Computed values

Compound; Space group; System; Method; Calculated energy gap [eV]
Co2Ge3O8; C2/m; (110) surface, 14.7 Å film; PBEsol+DMFT; 3.1